We ran DFT-PBEsol on trigonal Ga4P3As (P3m1) (under biaxial strain of +1% in the (11-20) plane) and found that its min. optical phonon freq. at Γ (imag. as negative) is 55.06 1/cm.